{"formula": "Zn substituting for Si at the (112)[1-10] symmetric tilt grain boundary in C11b MoSi2", "case": "1.22 solute atoms per nm²", "xc": "r²SCAN", "minimum Zn-Si internuclear distance [Å]": 2.24, "minimum Zn-Mo internuclear distance [Å]": 2.55, "Bader charge of the Zn solute [e]": -0.08, "expansion normal to the boundary relative to the clean boundary [Å]": 0.00}